RPBE on r2SCAN geometries run on Mo3Al (space group Pm-3n), Au on Mo's site (remark: not checked against measurements) finished: heat of solution of gold (references: bulk Au and bulk Mo) = 1.73 eV
DD-PBE0 on r2SCAN geometries run on additional cobalt atom in the amorphous SnO2 matrix, charge state +3, EF at midgap, averaged over the lowest-energy site of each cell (remark: not checked against measurements; a learned potential made the glass) finished: solution energy with a gas-phase Co atom as reference = -7.50 eV